## Li4Ti2SiGeO10 [P-4m2]
r2SCAN results
remark: doubtful: it includes the strain energy of another functional's geometry
energy of mixing from Li2TiGeO5 and Li2TiSiO5 in the P4/nmm structure: 2.689 meV/atom